Simulation summary

Q: What does r2SCAN+rVV10 give for Pca2₁ Hf0.5Zr0.5O2 with In on 6.25% and Ta on 6.25% of the cation sites (σ = 0, Hf14Zr14In2Ta2O64 SQS (one configuration), monodomain, direction 1 = longest axis, direction 3 = +P defined from the fluorite structure) (remark: not checked against measurements)?
A: The piezoelectric charge constant d33 is -2.4 pm/V, the piezoelectric charge constant d31 is -3.6 pm/V, the piezoelectric charge constant d32 is -2.0 pm/V, the piezoelectric charge constant d15 is -3.0 pm/V, the piezoelectric charge constant d24 is 7.3 pm/V and the effective piezoelectric coefficient d33,f of a clamped film along c is -4.05 pm/V.

Task: estimate the r2SCAN on HSE06 geometries result for Y on Si's site in beta-Si3N4 (P63/m) (charge +1, spin 1, about Cs symmetry, nucleus: N with 3 Si at 1.73 to 1.75 Å, 2.59 Å from the atom with the most spin) (remark: in a test radical the isotropic part was over 25% off the all-electron value).
Answer: isotropic ¹⁴N hfcc 6.92 MHz and ¹⁴N anisotropic hyperfine constant b (A∥ = a + 2b) 3.28 MHz

Q: What does transition-state theory on rev-vdW-DF2//r2SCAN+rVV10 give for the reaction O-H* + MoO2Cl2 → O-MoO2Cl* + HCl on a-TiO2 with a surface OH coverage of 4.1 per nm² (supercell area 1.46 nm², p_gas = 10 Pa) (remark: this method missed its lab check on sticking probabilities; a higher saddle may lie on the way; one patch of a glass that a learned potential made)?
A: The lg(r_net / s⁻¹) per site, competing pathways excluded, T = 150 °C is 4.3, the lg(r_net / s⁻¹) per site, competing pathways excluded, T = 250 °C is 4.2, the lg(r_net / s⁻¹) per site, competing pathways excluded, T = 350 °C is 3.9 and the lg(r_net / s⁻¹) per site, competing pathways excluded, T = 450 °C is 3.5.

Q: What does r2SCAN+rVV10 give for the reaction O-H* + RuCpEt(CO)2 → O-RuEt(CO)2* + CpH (RuCpEt(CO)2 = dicarbonyl(cyclopentadienyl)(ethyl)ruthenium) at a full inhibitor layer of bis(dimethylamino)dimethylsilane (bound by SiMe2(NMe2)2 + H* → SiC4H12N* + C2H7N; 0.7 per nm²) on methylated amorphous SiO2 (a model of SiOCH), with 2.8 Si-CH3 and 1.4 OH per nm² (1.45 nm² cell) (remark: not checked against measurements; one patch of a glass that a learned potential made; the slab may have a lower form)?
A: The transition-state energy relative to the separated reactants is 1.14 eV, the transition-state energy relative to the adsorbed state is 1.80 eV, the ΔETS, inhibited minus uninhibited surface, each at its best site is 0.62 eV, the reaction energy before product desorption, relative to the separated reactants is 0.86 eV and the ΔEr for non-interacting reactants going to non-interacting products is 1.81 eV.